Mn4Fe4Ni (space group #139) | MEAM (force field) | elastic constant C44: 96.34 GPa | Poisson's ratio (Hill average): 0.326
Ba3CaW2O6F8 (space group #1) | DFT-r2SCAN | lattice constant a: 7.057 Å | lattice constant b: 7.217 Å | lattice constant c: 7.395 Å | density: 5.916 g/cm³ | mean distance to the nearest neighbour: 2.129 Å
Sc5Ga4 (space group #12) | GAM | formation energy: -0.51 eV per atom
silicon pyrophosphate (space group #176) | DFT-PBEsol | mean electron effective mass: 0.54 electron masses
NaGaPH (space group P63mc) | SevenNet-l3i5 (machine-learned potential) | volume: 17.5 Å³ per atom
TiMoReSe6 (space group #8), -3.6% biaxial strain in the (010) plane, other dimensions held | vdW-DF3-opt1 | calculated band gap: 0.00 eV
Cu3SbSe4 (space group #38) | BLYP | density of states within about 0.4 eV of the Fermi level: 0.558 states/eV per atom
Nb9Ir (space group #12) | PET-OMat-S (machine-learned potential) | bulk modulus: 191 GPa
IrCu3Al3 (space group #160) | DFT-PBEsol | density of states within about 0.2 eV of the Fermi level: 0.359 states/eV per atom
VSnS3Se (space group Ima2), +1% biaxial strain in the (001) plane | PET-OMat-S (machine-learned potential) | energy relative to the unstrained cell: 0.701 meV/atom | mean in-plane stress, positive in tension: 0.469 GPa
Cr4C3O (space group #65) | optPBE-vdW | net magnetic moment: 0.95 μB per atom
BaB2PbO6 (space group R-3) | DFT-r2SCAN | mean electron effective mass: 0.86 electron masses
V3MnAl2C2 (space group #156) | PBEsol+DMFT | largest lasting moment of a d shell in the paramagnet: 0.982 μB | largest instantaneous moment of a d shell: 2.121 μB | mass enhancement of the quasiparticles: 1.723
AgNi2VS4 (space group P-42m) | MACE-MPA-0 (machine-learned potential) | shear modulus (Hill average): 11.73 GPa | Young's modulus (Hill average): 30.94 GPa | elastic constant C11: 66.90 GPa | elastic constant C12: 16.19 GPa | elastic constant C13: 14.79 GPa | elastic constant C33: 39.12 GPa
CsSnSb (space group #186) | vdW-DF-C09 | formation energy: -0.49 eV per atom
NaLiSc2S4 (space group #156) | DFT-r2SCAN | hole mass (harmonic mean over directions): 0.544 m_e
Fe2CoGe (space group F-43m), +2% uniaxial strain along [001] | rMS-RPBEl | calculated band gap: 0.00 eV
GeP (space group R-3m) | r2SCAN+D3(BJ) | elastic constant C33: 37.63 GPa | elastic constant C44: 16.18 GPa | Poisson's ratio (Hill average): 0.194
Fe7Pt (space group I4/mmm) | DFT (LDA) | formation energy: 0.02 eV per atom
Mn5B2 (space group #15) | PET-OMat-S (machine-learned potential) | shear modulus (Hill average): 105.2 GPa | Young's modulus (Hill average): 268.2 GPa | highest zone-centre vibration of the computed cell: 691.5 cm⁻¹ | Poisson's ratio (Hill average): 0.274 | longitudinal speed of sound in a polycrystal: 6.737 km/s | transverse speed of sound in a polycrystal: 3.759 km/s
LiHf2Cl6 (space group #162), at 1.5 GPa | DFT-r2SCAN | volume: 20.8 Å³ per atom
CaNiF6 (space group #148), +1.2% biaxial strain in the (11-20) plane | DFT-HSE06 | volume: 13.9 Å³ per atom
CaLaNi2Si4 (space group #38) | N12 | density of states within about 0.2 eV of the Fermi level: 0.430 states/eV per atom
Sc2HfNiCu2Al3 (space group #44) | DFT-PBEsol | volume: 15.8 Å³ per atom
ScPt6Ag (space group #123) | DFT-HSE06 | bulk modulus: 216 GPa
zinc antimonate (space group #12), at 5 GPa | DFT-HSE06 | longest distance from Zn to its first shell of neighbours: 1.986 Å | change in volume: -4.043 %
ErMoN2 (space group R-3m) | MACE-MPA-0 (machine-learned potential) (remark: not the ground state; without LO-TO splitting) | highest zone-center phonon frequency: 509 cm⁻¹
lithium hexafluoroplumbate (space group #150) | DFT-PBEsol | bulk modulus: 38 GPa
Cs3Cl2Br (space group P-6m2), +1.6% uniaxial strain along [0001], other dimensions held | GW (G0W0 from PBE) | calculated smallest direct gap: 6.828 eV
Co6InGa3Al2 (space group Cm) | PBEsol+SOC | density of states within about 0.4 eV of the Fermi level: 0.618 states/eV per atom
Y4Hf3Ge3O18 (space group #8) | r2SCAN+rVV10 (remark: doubtful) | hole mass (harmonic mean over directions): 1.550 m_e
Sr2Au2CoO2Se2 (space group #139) | DFT-PBEsol | density: 8.750 g/cm³ | mean distance to the nearest neighbour: 2.493 Å | lattice constant a: 3.978 Å | lattice constant c: 19.62 Å | mean distance from the Au site to its 8 nearest neighbours: 2.818 Å